{"compound": "TaRuBa2O6", "space_group": "Fm-3m", "method": "r²SCAN", "density of states within about 0.2 eV of the Fermi level [states/eV per atom]": 0.320, "spin polarisation near the Fermi level [%]": -99.77, "largest spin moment on one atom [μB]": 0.786}
{"compound": "GaSc4YN6", "space_group": "Cm", "method": "PBEsol", "volume [Å³ per atom]": 11.5}
{"compound": "BiHf6Sb", "space_group": "P-6m2", "method": "SevenNet-l3i5 (machine-learned potential)", "volume [Å³ per atom]": 22.2}
{"compound": "cubic perovskite strontium hafnate", "method": "PBE", "mean electron effective mass [electron masses]": 0.49}
{"compound": "Hf2PbBaO6", "space_group": "P4/mmm", "system": "+2.25% biaxial strain parallel to (110)", "method": "PBEsol", "strain normal to the (110) plane [%]": -1.604}
{"compound": "Al3Ge", "space_group": "P63/mmc", "method": "PBE", "formation energy [eV per atom]": 0.11}
{"compound": "CoNi2Fe", "space_group": "I-4m2", "method": "EAM (force field)", "lowest optical phonon at the zone centre (negative if imaginary) [cm⁻¹]": 192.8}
{"compound": "Ta2LuLaO8", "space_group": "P2", "method": "PBEsol", "computed smallest direct gap [eV]": 4.163}
{"compound": "Mo2V2S5Se3", "space_group": "P3m1", "method": "PBE+D3(BJ)", "lattice constant a [Å]": 3.194, "lattice constant c [Å]": 24.25, "density [g/cm³]": 5.358, "mean distance to the nearest neighbour [Å]": 2.402, "shortest distance from Mo to its first shell of neighbours [Å]": 2.398, "longest distance from Mo to its first shell of neighbours [Å]": 2.522}
{"compound": "ordered Cd0.5Zn0.5Te", "space_group": "P-4m2", "method": "revTPSS", "mean electron effective mass [electron masses]": 0.09}
{"compound": "CoNi2TeO6", "space_group": "R3", "system": "+1.5% biaxial strain in the (0001) plane", "method": "PBE", "lattice constant a [Å]": 5.242, "lattice constant c [Å]": 13.76, "density [g/cm³]": 6.084, "mean distance to the nearest neighbour [Å]": 2.023, "shortest distance from Te to its first shell of neighbours [Å]": 2.023, "longest distance from Te to its first shell of neighbours [Å]": 2.027}
{"compound": "Ag2SiTe3", "space_group": "Cc", "method": "PBEsol", "formation energy [eV per atom]": -0.02}
{"compound": "AuPt3", "space_group": "Pm-3m", "method": "PET-OMat-S (machine-learned potential)", "shear modulus (Hill average) [GPa]": 38.49, "Young's modulus (Hill average) [GPa]": 108.6, "elastic constant C11 [GPa]": 231.9, "elastic constant C12 [GPa]": 190.7, "elastic constant C44 [GPa]": 58.38, "Poisson's ratio (Hill average)": 0.411}
{"compound": "Ni4Co3Fe3", "space_group": "P4mm", "system": "uniaxial strain ∥ [001]: -2%", "method": "SevenNet-0 (machine-learned potential)", "energy relative to the unstrained cell [meV/atom]": 1.466, "uniaxial stress, positive in tension [GPa]": -2.041}
{"compound": "Pt3NiGeSi3", "space_group": "Pm", "system": "+0.8% biaxial strain in the (001) plane", "method": "PBE", "computed band gap [eV]": 0.00}
{"compound": "AlGa2Sc3N6", "space_group": "Cm", "system": "at 12 gigapascals", "method": "r²SCAN", "hole mass (harmonic mean over directions) [m_e]": 0.598}